Simulation summary

| Compound | System | Method | Remark | Result |
|---|---|---|---|---|
| initially bare Pt(111), after adsorbing 1.2 Br per nm² | reaction 1/2 Br2(g) → Br(surface), 0.80 nm² cell | RPBE//r2SCAN+rVV10 | r2SCAN+rVV10 missed its lab check; r2SCAN+rVV10's magnetism here may be an artefact | integral reaction energy at this coverage, averaged from zero coverage -0.96 eV |
| gas-phase reaction ZrPh(NMe2)3 → Zr(NMe2)3 + Ph | - | a collision-limit estimate on ωB97M(2)//PBE0-D3(BJ) | not checked against measurements | common logarithm of an upper bound on the high-pressure-limit rate constant in s⁻¹ at 200 °C -21.1; common logarithm of an upper bound on the high-pressure-limit rate constant in s⁻¹ at 300 °C -14.1; common logarithm of an upper bound on the high-pressure-limit rate constant in s⁻¹ at 400 °C -9.2 |
| hydroxylated α-Al2O3(0001), with 15.3 bridging OH per nm² | reaction O-H* + O-WF5* → (O)2WF4* + HF (later ligand exchange; following O-H* + WF6 → O-WF5* + HF; the grafted W is bonded to one O of the surface), 1.37 nm² cell | transition-state theory on rev-vdW-DF2//r2SCAN+rVV10 | r2SCAN+rVV10 missed its lab check on barriers | log10 of the rate constant in s⁻¹ at 100 °C -4.9; log10 of the rate constant in s⁻¹ at 200 °C -1.5; log10 of the rate constant in s⁻¹ at 300 °C 0.7; log10 of the rate constant in s⁻¹ at 400 °C 2.3 |
| Mo(100) surface carrying 10.1 adsorbed sulfur atoms per nm², with no termination before adsorption | reaction S(g) → S(surface), 0.79 nm² supercell | RPBE//r2SCAN+rVV10 | r2SCAN+rVV10 missed its lab check; r2SCAN+rVV10's magnetism here may be an artefact | integral reaction energy at this coverage, averaged from zero coverage -5.31 eV |
| amorphous InGaZnO$_4$ surface with an OH density of 6.9 nm⁻² | reaction [C4H9S]* + Ru(EtCp)2 → EtCp* + [C4H9S]Ru(EtCp) (Ru(EtCp)2 = bis(ethylcyclopentadienyl)ruthenium) at a full inhibitor layer of butanethiol (bound by BuSH + OH* → C4H9S* + H2O; 5.2 per nm²), at a gas pressure of 10 Pa, in a 1.16 nm² simulation cell | transition-state theory on rev-vdW-DF2//r2SCAN+rVV10 | not checked against measurements; from a constrained structure, not a true saddle; one patch of a glass that a learned potential made; the slab has a lower form; with estimated vibrations | Arrhenius activation energy of the surface reaction starting from the adsorbed state at 250 °C 3.30 eV; base-10 logarithm of the unimolecular rate constant from the adsorbed state in s⁻¹ at 250 °C -19.1; log10 of the reaction probability at 250 °C -32.4 |
| baddeleyite-type hafnium oxide | hydrogen–tin complex (H$_\text{i}$–Sn$_\text{Hf}$), charge 0, spin 1/2, about C1 symmetry, nucleus: O with 3 Hf at 2.11 to 2.25 Å and 1 Sn at 2.18 Å, 2.18 Å from the atom with the most spin | HSE06 | this charge is never the stable one | p contribution to the site's PAW-sphere spin magnetisation 0.028 electrons |
| H-covered InP(110) at a coverage of 5.4 H atoms/nm², starting from the clean surface | removal of one surface atom as PH3(g), 1.47 nm² supercell | r2SCAN+rVV10 | not checked against measurements; an upper bound | removal energy of the most easily removed site found, with surface species providing any ligands 1.59 eV |
| a-In–Ga–Zn–O with cation ratio In:Ga:Zn = 1:3:2 | H atom (neighbours Zn at 1.57 Å (which has 3 O), Ga at 1.82 Å (4 O); nearest O at 2.39 and 2.48 Å; H at 2.25 Å) at an O vacancy holding two H (charge 0; as two H on metals; the missing O was bonded to 1 Ga and 3 Zn; nearest metals Ga at 1.8 Å, Zn at 2.0 Å, Zn at 2.2 Å, Zn at 2.2 Å and Ga at 3.0 Å) | LAK on r2SCAN geometries | such values missed their lab check, which had only other elements; a learned potential made the glass | electric quadrupole coupling constant C_Q of the ²H nucleus 0.095 MHz; EFG asymmetry parameter η 0.11 |
| CCHCHC(C)CCHO on Ru(0001) | - | rev-vdW-DF2 | - | net Bader charge of the adsorbate -1.59 e; ΔΦ$_{ads}$ at an area of 1.02 nm² per adsorbate -0.61 eV; largest harmonic frequency of the adsorbed species 3070 cm-1 |
| a-In–Ga–Zn–O with cation ratio In:Ga:Zn = 2:1:3 | O atom (bonded to 1 In and 3 Zn; 3.91 Å from the defect) at an O vacancy (charge 0; the missing O was bonded to 1 In, 2 Ga and 1 Zn; nearest metals Ga at 1.5 Å, In at 1.9 Å, Zn at 2.0 Å, Ga at 2.4 Å and In at 3.2 Å) | r2SCAN | not checked against measurements; a learned potential made the glass; with the core hole its sign may differ | O 1s binding energy shift in the initial-state approximation, relative to the O mean in the pristine film -0.54 eV; defect-induced initial-state shift in the O 1s binding energy of the same atom -0.09 eV |
| dissociation of adsorbed cyclo[C(CCH)CCHCHCH] into cyclo[C(CCH)CCCHCH]* and H* on Ir(211) | - | rev-vdW-DF2 | not checked against measurements | Δ$_r$E for separately adsorbed species 0.48 eV |
| gas-phase dissociative electron attachment e⁻ + Nb(O)Me2 → NbMe2⁻ + O | - | CCSD(T)//ωB97X-D3(BJ) | not checked against measurements; some of this molecule's thresholds have a large triples correction; a ground state's spin is unsure | thermochemical threshold E$_{th}$(0 K) 7.27 eV |
| gas-phase dissociative ionization e⁻ + AlCl(OtBu) → Al(OtBu) + Cl⁺ + 2 e⁻ | - | B2GP-PLYP-D3(BJ)//ωB97X-D3(BJ) | not checked against measurements | thermochemical threshold E$_{th}$(0 K) 15.88 eV |
| a-Al$_2$O$_3$-coated a-SiO$_2$ | O atom (bonded to 3 Al at 1.75 to 2.14 Å; 3.6 Å from the defect's centre; 1.2 Å into the amorphous Al2O3 from the interface) at interstitial H (charge -1; 0.5 Å into the amorphous Al2O3 from the interface) in a stack | r2SCAN ΔSCF on HSE06 geometries | atoms' shifts narrowly missed their lab check; one small model of the interface; includes a wider rearrangement of the stack | O 1s XPS peak shift toward higher binding energy from the average position inside the amorphous Al$_2$O$_3$ before the defect is introduced -0.69 eV |
| gaseous SrCp2 | name: bis(cyclopentadienyl)strontium | ωB97M-V without VV10//ωB97X-D3(BJ) | not checked against measurements | average static electronic dipole polarizability 20.6 Å^3 |
| wurtzite-type AlN with boron substituted on 4.17% of the cation sites | (0001) film, in-plane biaxial strain -1%, a single quasi-random Al$_{46}$B$_2$N$_{48}$ configuration | r2SCAN | the same calculation in r2SCAN+rVV10 missed its lab check | thickness coupling coefficient kt² 4.2 % |
| hydrogen-covered (110) surface of silicon | reaction SiH3CH3(g) + H* → SiH2CH3* + H2(g) (exchange with a surface group; the molecule's Si atom gives one of its own H atoms to the leaving group, and takes the surface's) at a surface Si atom, cell area 1.25 nm² | HSE06-D3(BJ)//r2SCAN+rVV10 with a ωB97M-V cluster correction | not checked against measurements; a lower path may exist | energy barrier relative to the adsorbed reactants 2.70 eV; saddle-point energy relative to the reactant asymptote 2.45 eV; reverse barrier from the adsorbed products 2.50 eV; overall barrier for reaction and desorption, taken as the largest uphill energy difference from any earlier to any later state 2.70 eV |
| decomposition of adsorbed SiH$_2$(CH$_3$)$_2$ to adsorbed SiH$_2$CH$_3$ and adsorbed CH$_3$ on the Cu(111) surface | - | rev-vdW-DF2 | this method missed its lab check; only an estimate, as no saddle converged | activation energy (E$_a$) relative to the adsorbed reactant state 1.01 eV; TS energy vs. gas-phase reactant 0.53 eV |
| wz-AlN:Mg,Hf with 8.33% Mg and 8.33% Hf as percentages of all cation sites | (0001) film, in-plane biaxial strain -2%, a single quasi-random Al$_{40}$Mg$_4$Hf$_4$N$_{48}$ configuration | PBEsol | not checked against measurements | static dielectric constant in the c-plane, strain-clamped 8.63; static dielectric constant along c at fixed strain 10.92 |
| isolated neutral P–Pd atom pair | lowest electronic state found, interaction energy divided by the bare nuclear Coulomb repulsion | scalar-relativistic r2SCAN | not checked against measurements | screening function at an interatomic distance of 1.2 Å 0.00431; screening function at an interatomic distance of 1.3 Å 0.00276; screening function at an interatomic distance of 1.4 Å 0.00168; screening function at an interatomic distance of 1.5 Å 0.000921; screening function at an interatomic distance of 1.6 Å 0.000384; screening function at an interatomic distance of 1.8 Å -0.000246 |
| MoCl$_3$⁻ formation through loss of neutral NH$_2$ in DEA to gaseous MoCl$_3$(NH$_2$) | - | B2GP-PLYP-D3(BJ)//ωB97X-D3(BJ) | not checked against measurements | thermochemical threshold E$_{th}$(0 K) 0.75 eV |
| indium zinc oxide (amorphous, 1 In per 3 Zn) | O atom (neighbours Zn at 1.96 Å (which has 4 O), Zn at 1.98 Å (4 O), In at 2.06 Å (5 O), Zn at 2.34 Å (5 O)), pristine, quenched model 4, 1 eV broadening, energies calibrated against the measured ZnO peak | LAK with a full core hole on r2SCAN geometries | not checked against measurements; a learned potential made the glass | cross section at the 1st of 3 maxima in the O K-edge NEXAFS spectrum 1.24 Mb; σ$_{abs}$ at O K-edge peak 2 of 3 0.52 Mb; σ$_{abs}$ at the 3rd of 3 O K-edge peaks 0.43 Mb |
| gaseous Ge(OMe) | name: methoxogermanium | ωB97X-D3(BJ) | - | Ge–O interatomic distance 1.773 Å |
| wurtzite Al0.75Sc0.25N with Mg on 4.17% of the cation sites and O on 4.17% of the anion sites | stress-free, one quasi-random Al34Sc12Mg2N46O2 cell | LDA | the same calculation in r2SCAN+rVV10 missed its lab check | thickness coupling coefficient kt² 21.5 % |